Computed values

Formula  Symmetry  Case  Functional  Remark  Result
gaseous SiPh(OMe)  -  name: methoxo(phenyl)silicon  G0W0@ωB97X-D3(BJ)//ωB97X-D3(BJ)  -  binding energy of occupied level 13 (counted from the highest, with levels of like energy grouped) 17.6 eV; binding energy of occupied level 14 (counted from the highest, with levels of like energy grouped) 19.5 eV
diamond (C)  -  complex formed by boron at a substitutional site and a lattice vacancy (B_C–v_C), μ_tot(q = +1) = 0 μB, μ_tot(q = 0) = 1 μB  HISS + one-dimensional multiphonon theory with HSE06 coupling  other routes probably dominate; such values missed their lab check badly, and real capture can be far faster  direct multiphonon capture cross-section at 300 K (hole capture at charge 0) 3.4e-19 cm²
non-crystalline In-Ga oxide of metal composition In:Ga = 3:1  -  O atom (bonded to 4 In; 2.91 Å from the defect) at an O vacancy (charge 0; the missing O was bonded to 3 In and 1 Ga; nearest metals In at 1.5 Å, In at 2.4 Å, Ga at 2.5 Å, In at 2.6 Å and In at 2.8 Å)  DFT (r2SCAN)  not checked against measurements; a learned potential made the glass; it may ionize in a larger cell; includes a lasting rearrangement of the glass; with the core hole its sign may differ  initial-state O 1s binding-energy shift (relative to its element's mean in the defect-free film) -0.06 eV; initial-state O 1s binding-energy shift (relative to the same atom without the defect) -0.34 eV
hydroxylated α-quartz SiO2(0001) (9.7 geminal silanols/nm²)  -  etch step (*O)SiF3 + SF4(g) → *OSF3 + SiF4(g) (SF4 breaking the last Si-O back bond; once the site has reacted with 1 HF), periodic slab with a lateral area of 1.44 nm²  transition-state theory on HSE06-D3(BJ)//r²SCAN+rVV10  r2SCAN+rVV10 missed its lab check on barriers; the saddle may be that of another motion  log10 of the rate of crossing the barrier in s⁻¹ (from the gas at 1 Torr, per free site, 25 °C) -24.6; log10 of the rate of crossing the barrier in s⁻¹ (from the gas at 1 Torr, per free site, 250 °C) -13.8; log10 of the rate of crossing the barrier in s⁻¹ (from the gas at 1 Torr, per free site, 600 °C) -7.9
reaction Ru(CH3)Cp(CO)2* → Ru(cyclo[CCHCHCHCH])(CH3)(CO)2* + H* on Ru(0001) precovered with 6.3 CH3 per nm²  -  simulation cell of 1.59 nm² in the surface plane  harmonic transition-state theory on r²SCAN+rVV10//rev-vdW-DF2  the same calculation in rev-vdW-DF2 missed its lab check on clean surfaces' barriers; the layer rearranges into a higher form than its reference, and a lower one may exist; the search may have missed a lower arrangement of the layer; any barrier to entering the layer is left out; may be too fast, as any rise to the separated fragments isn't counted  log10 of the reaction probability per collision from the gas (300 °C, if the layer doesn't block it) 0.0
scission of Al(C2H5)(CH3)* into Al(C2H5)* and CH3* on Al-terminated ZrAl3 (110) in the D0₂₃ (ZrAl3-type) structure  -  -  rev-vdW-DF2  this method missed its lab check; the top lies below the separated reactants or products  activation barrier from the adsorbed reactant -0.02 eV
gas-phase ligand exchange between Ga(C2H5)3 and SiCl(CH3)3 to form Ga(C2H5)2Cl and Si(CH2CH3)(CH3)3  -  -  transition-state theory with Eckart tunneling on PBE0-D3(BJ)//ωB97X-D3(BJ)  not checked against measurements  log10 of the rate constant in cm³ molecule⁻¹ s⁻¹ (100 °C, high-pressure limit) -31.6; log10 of the rate constant in cm³ molecule⁻¹ s⁻¹ (200 °C, high-pressure limit) -28.3; log10 of the rate constant in cm³ molecule⁻¹ s⁻¹ (300 °C, high-pressure limit) -26.2; log10 of the rate constant in cm³ molecule⁻¹ s⁻¹ (400 °C, high-pressure limit) -24.7
gaseous PGMEA  -  name: 1-methoxy-2-propyl acetate  ωB97M-V//ωB97X-D3(BJ)  the ion is at best metastable  O 2p share of the extra electron's orbital in the fragmented anion 79 %; C 2p share of the extra electron's orbital in the fragmented anion 15 %; root-mean-square radius of the extra electron's orbital in the fragmented anion 1.9 Å
the reaction SiH2I2* → SiH2I* + I* on Si-terminated NiSi2(111) precovered with 7.8 Cl per nm²  -  1.15 nm² cell  rev-vdW-DF2  not checked against measurements; the surface itself rearranges; the layer rearranges into a higher form than its reference, and a lower one may exist  reaction energy (each species adsorbed separately) 1.82 eV
amorphous In-Zn oxide (In:Zn = 5:1)  -  O atom (bonded to 3 In; 3.75 Å from the defect) at an O vacancy (charge 0; the missing O was bonded to 2 In and 2 Zn; nearest metals In at 1.6 Å, Zn at 1.9 Å, In at 2.2 Å, Zn at 2.7 Å and In at 3.8 Å)  HSE06 on r²SCAN geometries  such values missed their lab check; a learned potential made the glass; it may ionize in a larger cell  quadrupole coupling C_Q of ¹⁷O 3.22 MHz
rhombohedral AlF3  -  bromine substituting for fluorine (Br_F)  r²SCAN with HSE06 band edges  an unsure finite-size correction; the carriers may be the host's own; a charge may not be stable; the host's gap may be too narrow  transition level above valence band (+3/+2) 0.33 eV; transition level below conduction band (+3/+2) 10.19 eV
amorphous In-Ga-Zn oxide (In:Ga:Zn = 5:1:6)  -  O atom (bonded to 4 In; 2.54 Å from the defect) at an O vacancy holding two H (charge +2; as one H on metal and a hydroxyl; the missing O was bonded to 1 In and 2 Zn; nearest metals Zn at 1.9 Å, Zn at 2.0 Å, In at 2.2 Å, Zn at 2.7 Å and Zn at 3.1 Å)  LAK on r²SCAN geometries  such values missed their lab check; a learned potential made the glass  quadrupole coupling C_Q of ¹⁷O -1.84 MHz
zircon-type HfSiO4  -  complex formed by aluminum substituting for silicon and nitrogen substituting for oxygen (Al_Si–N_O), charge +3, spin 1/2, about C1 symmetry, nucleus: Si with 4 O at 1.62 to 1.64 Å, 3.02 Å from the atom with the most spin  hybrid DFT (HSE06)  -  net spin on the atom (in its Voronoi cell) 0.001 electrons
B4 ZnO  -  complex formed by copper substituting for zinc and lithium substituting for zinc (Cu_Zn–Li_Zn), charge -1, spin 1/2, about Cs symmetry, nucleus: O with 3 Zn at 1.96 to 1.97 Å and 1 Cu at 2.01 Å, 2.01 Å from the atom with the most spin, mean of 2 alike  PBEsol on HSE06 geometries  -  isotropic ¹⁷O hyperfine coupling a -10.9 MHz; axial ¹⁷O hyperfine coupling b (A∥ = a + 2b) -9.98 MHz; net spin on the atom (in its Voronoi cell) 0.059 electrons
Ca/Sn co-doped zinc-blende GaN (4.17% Ca and 4.17% Sn, as fractions of cation sites)  -  relaxed lattice parameters and positions (zero stress), one Ga44Ca2Sn2N48 SQS, no configurational averaging  HSE06 on r²SCAN+rVV10 geometries  this method missed its lab check  calculated band gap (counting any defect levels) 2.26 eV
zinc-blende GaAs  F-43m  complex formed by beryllium substituting for gallium and silicon substituting for gallium (Be_Ga–Si_Ga), Cs geometry, charge q = 0  RPBE at r²SCAN's lattice  -  mean distance from Be to 4 As neighbours (for the defect's Be, 64-site cell, one k-point) 2.274 Å; mean distance from Si to 4 As neighbours (for the defect's Si, 64-site cell, one k-point) 2.401 Å
hydrogenated amorphous silicon, with 10% H (modelled as H12Si108)  -  one Xe atom  transition-state theory on PBE0-D3(BJ) on r²SCAN+rVV10 geometries  not checked against measurements; a learned potential made the glass; uncertain by an order of magnitude or more; a real film may be far more permeable; in some cells what the saddle joins is unconfirmed, or the barrier is only a lower bound for its path, or another electronic state may be lower, or a lower path may be missing, or one of the path's saddles is unconfirmed, so the barrier may be too low  log10 of the permeability in mol/(m s Pa) (dilute gas, 25 °C, median over 5 cells) -111.9; log10 of the permeability in mol/(m s Pa) (dilute gas, 200 °C, median over 5 cells) -76.0; log10 of the permeability in mol/(m s Pa) (dilute gas, 400 °C, median over 5 cells) -57.8
polar orthorhombic HfO2 (space group 29) with cation-site La at 6.25% and compensating O vacancies on 1.56% of the O sublattice  -  one Hf30La2O63 quasi-random supercell as a single-domain (111) film, equibiaxial strain of +3%, Voigt axes set with 1 on the long axis and 3 on the polarization vector counted from the fluorite structure  DFT (PBEsol)  not checked against measurements  elastic constant C11 167 GPa; elastic constant C22 309 GPa; elastic constant C33 318 GPa; elastic constant C23 81 GPa; elastic constant C13 27 GPa; elastic constant C12 41 GPa
TiSi2  Cmcm  Be on Ti's site, rich limits set by the pure elements or spontaneous vacancies, ignoring other compounds  DFT (r2SCAN)  not checked against measurements  solution energy (Ti-rich, Be from bulk Be) 3.79 eV; solution energy (Si-rich, Be from bulk Be) 2.38 eV
hydroxylated β-Ga2O3(010) with a terminal-OH coverage of 5.8 per nm² and a bridging-OH coverage of 5.8 per nm²  -  reaction O-H* + HfCl4 → O-HfCl3* + HCl (first ligand exchange), 1.37 nm² slab cell  r²SCAN+rVV10  this method missed its lab check on barriers; a higher saddle may lie on the way; the path ends above the lowest product, and the step's own rise may be far lower  overall barrier (largest rise from any state to a later one, desorption included) 1.81 eV
near-interface N dangling bond back-bonded to three Al atoms in Al2O3/Al0.25Ga0.75N(0001)  -  1.1 Å into the Al0.25Ga0.75N from interface 2, the N face, (000-1), of Al0.25Ga0.75N against Al2O3, total charge 0, reaction: N-H → bare N + H on a nearby anion  DFT (r2SCAN)  one path at one site in one model; only H's modes are counted; not checked against measurements  zero-point correction to the forward barrier (with hydrogen) -0.150 eV; zero-point correction to the forward barrier (with deuterium) -0.106 eV; zero-point correction to the reverse barrier (with hydrogen) -0.143 eV; zero-point correction to the reverse barrier (with deuterium) -0.101 eV; zero-point correction to the reaction energy (with hydrogen) -0.007 eV; zero-point correction to the reaction energy (with deuterium) -0.005 eV
solid Tb(diglyme)(hfac)3  -  molecular crystal, Pna2₁ (No. 33), 4 formula units per cell  rev-vdW-DF2  -  mean Tb-O bond length 2.418 Å; shortest intermolecular F-F contact 2.69 Å; shortest intermolecular F-H contact 2.49 Å; shortest intermolecular C-C contact 3.44 Å
amorphous InGaZnO4 with a surface OH density of 6.9 nm⁻²  -  band of the bend of OH bonded to two Zn (the lower in wavenumber of 2 such; one mode per cell) at the reacting site after the step O-H* + MoO2Cl2 → O-MoO2Cl* + HCl, lateral cell size 1.2 nm²  rev-vdW-DF2  such values missed their lab check in r2SCAN+rVV10; one small patch, and a learned potential made the glass; the product may have lower forms  harmonic wavenumber 615 cm-1
AlCl3* → AlCl2* + Cl* on Al-precovered Al/Rh-terminated RhAl(110) (15.8 Al/nm²)  -  simulation cell of 1.01 nm² in the surface plane  harmonic transition-state theory on optB88-vdW//rev-vdW-DF2  the same calculation in rev-vdW-DF2 missed its lab check on clean surfaces' barriers; the surface itself rearranges; may be too fast, as any rise to the separated fragments isn't counted  log10 of the forward rate constant in s⁻¹ (200 °C) 11.1; log10 of the forward rate constant in s⁻¹ (300 °C) 11.4; log10 of the forward rate constant in s⁻¹ (400 °C) 11.6; log10 of the reaction probability per collision from the gas (300 °C) 0.0